Simulation summary

Task: estimate the PBE0-D3(BJ)//ωB97X-D3(BJ) result for the reaction NiFCl(g) → NiF(g) + Cl(g) (remark: not checked against measurements).
Answer: 0 K bond dissociation energy 4.28 eV

Q: What does PBE0-D3(BJ)//ωB97X-D3(BJ) give for the gas-phase dissociation BBr → B + Br (remark: not checked against measurements)?
A: The 0 K bond dissociation energy is 4.41 eV.

Q: What does PBE0-D3(BJ)//ωB97X-D3(BJ) give for the gas-phase dissociation Mo(EtCp)2H → Mo(EtCp)H + EtCp (remark: not checked against measurements; a ground state's spin is unsure)?
A: The 0 K bond dissociation energy is 4.91 eV.

Task: estimate the r2SCAN-D4//ωB97X-D3(BJ) result for the gas-phase dissociation MoMeCl5 → MoCl5 + CH3 (remark: not checked against measurements).
Answer: 0 K bond dissociation energy 0.44 eV

Task: estimate the PBE0-D3(BJ)//ωB97X-D3(BJ) result for the reaction RuBr2(CO)2(g) → RuBr(CO)2(g) + Br(g) (remark: not checked against measurements).
Answer: 0 K bond dissociation energy 2.47 eV

Q: What does B2GP-PLYP-D3(BJ)//ωB97X-D3(BJ) give for the gas-phase dissociation InMeCl → InCl + CH3 (remark: not checked against measurements)?
A: The 0 K bond dissociation energy is 0.49 eV.

Task: estimate the ωB97M-V//ωB97X-D3(BJ) result for the gas-phase dissociation AlMe2(OSiH3) → AlMe(OSiH3) + CH3 (remark: not checked against measurements).
Answer: 0 K bond dissociation energy 3.62 eV

Q: What does r2SCAN-D4//ωB97X-D3(BJ) give for bond scission in a free RuF(NH2) molecule to form RuF and NH2 (remark: not checked against measurements)?
A: The 0 K bond dissociation energy is 3.47 eV.

Q: What does CCSD(T)//ωB97X-D3(BJ) give for the gas-phase dissociation AlMe2(SMe) → AlMe2 + SMe (remark: not checked against measurements)?
A: The 0 K bond dissociation energy is 3.98 eV.

Q: What does PBE0-D3(BJ)//ωB97X-D3(BJ) give for the gas-phase dissociation MgEt(OH) → Mg(OH) + C2H5 (remark: not checked against measurements)?
A: The 0 K bond dissociation energy is 2.25 eV.

Q: What does r2SCAN-D4//ωB97X-D3(BJ) give for the gas-phase dissociation SnMe2(CF3) → SnMe(CF3) + CH3 (remark: not checked against measurements)?
A: The 0 K bond dissociation energy is 1.56 eV.

Q: What does CCSD(T)//ωB97X-D3(BJ) give for the reaction IrCl3(g) → IrCl2(g) + Cl(g) (remark: not checked against measurements)?
A: The 0 K bond dissociation energy is 2.39 eV.